acac ligand loss from Zn(acac)* to give Zn* + acac* on Cu(111), acac: acetylacetonate / optB88-vdW//rev-vdW-DF2 (remark: this method puts whole depositions too far uphill) / reaction energy (each species adsorbed separately) 0.77 eV
F/a-Al2O3 at 7.2 F atoms nm⁻², Cl atom (bonded to Ta; Cl-Ta 2.33 Å) of intact adsorbed TaCl5, coverage 0.90 per nm² / r2SCAN+rVV10 (remark: one small patch, and a learned potential made the glass; the surface is metastable, as it has a lower form; a bond of the surface opens) / height above the adsorbate-free surface's top heavy atom 1.2 Å
GaAs (F-43m), Sb substituting for Ga at the (110) antiphase boundary, after sliding sideways from the ideal structure, charge 0, relative to its site in the bulk / PBEsol on rescaled r2SCAN geometries (VASP) (remark: not checked against measurements; the reference site may not be converged) / site energy (0.9 Å from the fault's middle, beside 1 Ga and 3 As) -0.480 eV / site energy (3.0 Å from the fault's middle, beside 4 As) -0.275 eV
the gas-phase reaction AgEt → Ag + Et / CCSD(T)//PBE0-D3(BJ) / bond dissociation enthalpy at 298 K 168.4 kJ/mol